Calculated properties

DFT-r2SCAN gives an O atom (bonded to 1 In, 1 Ga and 2 Zn; 3.79 Å from the defect) at an O vacancy (charge +2; the missing O was bonded to 1 In, 1 Ga and 2 Zn; nearest metals Zn at 2.1 Å, Zn at 2.3 Å, In at 2.5 Å, Zn at 3.0 Å and Ga at 3.1 Å) in InGaZnO4 (amorphous, quench rate = 3 K/ps) (remark: such values missed their lab check; a learned potential made the glass; includes a lasting rearrangement of the glass) an oxygen-17 quadrupolar coupling C_Q of 3.42 MHz and an electric-field-gradient (EFG) asymmetry η of 0.14.